DFT results

## (CH$_{3}$)$_{3}$CNH$_{2}$(ads) → CH$_{3}$C(CH$_{2}$)(CH$_{3}$)NH$_{2}$(ads) + H(ads) on Ru(0001) at a PhEt precoverage of 1.3 nm⁻², 1.59 nm² cell, PhEt: ethylbenzene
harmonic transition-state theory on RPBE//rev-vdW-DF2 results
remark: may be too fast, as any rise to the separated fragments isn't counted
log10 k$_{fwd}$ (s⁻¹) at 200 °C: 1.4
log10 k$_{fwd}$ (s⁻¹) at 300 °C: 3.3
log10 k$_{fwd}$ (s⁻¹) at 400 °C: 4.6

## amorphous InZnO_x (In/Zn = 1/1), Zn atom (bonded to 4 O; 3.96 Å from the defect) at an O vacancy holding one H (charge +1; as H on metal; the missing O was bonded to 1 In and 2 Zn; nearest metals Zn at 1.8 Å, Zn at 1.9 Å, In at 2.4 Å, In at 3.4 Å and Zn at 3.5 Å)
DFT-r2SCAN results
remark: not checked against measurements; a learned potential made the glass; without the cell's charged background, about 0.2 eV higher per unit of positive charge; with the core hole its sign may differ
Zn 1s binding energy shift in the initial-state approximation, relative to the Zn mean in the pristine film: -0.36 eV
Zn 1s BE shift (initial state only, same atom, defective minus pristine): 0.09 eV

## dimerized Si(100) (2×1) with a monolayer of Cl, one on each dimer atom, surface Si atom (bonded to 3 Si, and to Si of the adsorbate; 1.9 Å below the adsorbate-free surface's top heavy atom) beside reacted SiH2 (turned into ClH2Si (with Cl from the slab, on Si)), adsorbate coverage of 0.85 per nm²
r2SCAN on r2SCAN+rVV10 geometries results
remark: other products may be lower
Q$_{Bader}$ of Si (ground state): -0.04 e
net Bader charge of the core-ionized silicon atom, core-hole charge included: -1.42 e

## GaN(10-10), with one NH2 on each top Ga and one H on each top N, surface Ga atom (bonded to 3 N, and to O of the adsorbate; 1.9 Å below the adsorbate-free surface's top heavy atom) beside reacted O3 (split into H2NO (with NH2 from the slab, with no bond to the surface) and O2 (on Ga)), coverage 1.01 per nm²
r2SCAN+rVV10 results
remark: other products may be lower
shortest Ga–N bond length: 1.92 Å
largest bonded Ga–N distance: 1.93 Å
d(Ga–O_ads): 1.88 Å

## Si–Ge bond cleavage in SiH(GeH$_{3}$)$_{2}$-GeH$_{3}$ (SiGe cluster model) by HF$_{2}$⁻ and NH$_{4}$⁺ in aqueous solution, microsolvated by 3 additional H2O, c(preassociated etchant) = 1 mol/L, competing associative path, not the lowest path found
ωB97M-V/C-PCM//B3LYP-D4 results
remark: this method missed its lab check; ωB97M-V's barriers for Ge and SiGe are far above those from measured etch rates
Gibbs free energy barrier at 25 °C (largest rise from the reactants or any preceding minimum): 105.3 kJ/mol

## amorphous SiO$_{2}$ with a monoclinic HfO$_{2}$(001) overlayer, Si atom (bonded to 4 O at 1.57 to 1.75 Å; 2.6 Å from the defect's centre; 1.1 Å into the amorphous SiO2 from the interface) at an O vacancy (charge +2; 1.9 Å into the amorphous SiO2 from the interface) in a stack
r2SCAN ΔSCF on HSE06 geometries results
remark: atoms' shifts narrowly missed their lab check; one small model of the interface; includes a wider rearrangement of the stack; the frozen core made Si's shifts 12% too large in test molecules
Si 2p core-level shift with respect to the mean binding energy in the interior of a-SiO$_{2}$ without the defect: 0.76 eV

## outward migration of boron at the Al/Co-terminated (110) surface of CoAl, 1.5 B/nm², subsurface (≤ 2.15 Å deep) → surface, most stable site of each
BEEF-vdW + harmonic transition-state theory on rescaled rev-vdW-DF2 geometries and vibrations results
remark: not checked against measurements; run without spin, though it may be magnetic; a host atom moved far off its site
decimal logarithm of the rate constant k in reciprocal seconds at 200 °C: 1.6
decimal logarithm of the rate constant k in reciprocal seconds at 300 °C: 3.6
decimal logarithm of the rate constant k in reciprocal seconds at 400 °C: 4.9

## Si-O bond-breaking reaction of the SiON model cluster Si(OH)$_{3}$-OSi(NH$_{2}$)$_{3}$ by acid hydrolysis with H$_{3}$O⁺ as the aqueous etchant, associative pathway, 3 additional explicit waters, etchant concentration 1 mol/L
ωB97M-V/SMD//B3LYP-D4 results
remark: this method missed its lab check; the change with temperature is unreliable
Gibbs free energy barrier at 80 °C (largest rise from the reactants or any preceding minimum): 91.8 kJ/mol
per-bond log10 TST rate (rate in s⁻¹) for 1 M etchant at T = 80 °C: -0.7
Gibbs free energy barrier at 160 °C (largest rise from the reactants or any preceding minimum): 96.1 kJ/mol
per-bond log10 TST rate (rate in s⁻¹) for 1 M etchant at T = 160 °C: 1.4

## aqueous reaction Si(NHSiH$_{3}$)F$_{2}$-NHSiH$_{3}$ + H$_{3}$PO$_{4}$ + H$_{3}$O⁺ (Si–N cleavage, silicon nitride cluster model), microsolvated by 3 additional H2O, c(preassociated etchant) = 1 mol/L, associative path
r2SCAN-D4/SMD//B3LYP-D4 results
remark: this method missed its lab check; the vibrations don't confirm a saddle
Gibbs free energy of TS2 (Si–N bond cleavage) relative to the separated reactants at 25 °C: 13.3 kJ/mol

## CH$_{3}$CHC/Ir(100)
rev-vdW-DF2 results
q$_{ads}$ (Bader): -0.34 e
adsorbate-induced work function change, one adsorbate per 1.19 nm²: -0.50 eV
top harmonic vibrational frequency of the adsorbed species: 3012 1/cm

## Pb segregated at the Σ5 (210)[001] symmetric tilt grain boundary in bcc Mo, Γ = 1/0.89 atoms/nm²
RPBE results
remark: only its sign in r2SCAN was checked against measurements
change in ideal work of separation per segregant atom, Rice-Wang thermodynamic model, segregant at its most favourable site on either fracture surface (negative if embrittling): -2.72 eV

## cassiterite (stannic oxide), Cr substitutional on Sn, charge +1, spin 1/2, about D2h symmetry, nucleus: Sn with 6 O at 2.05 to 2.14 Å, 3.72 Å from the atom with the most spin, mean of 4 alike
DD-PBE0 on HSE06 geometries results
remark: the ground state is unsure; the isotropic part lacks core polarization
a$_{iso}$(¹¹⁹Sn): -59.5 MHz
anisotropic part (A∥ − a)/2 of the ¹¹⁹Sn hyperfine interaction: -3.08 MHz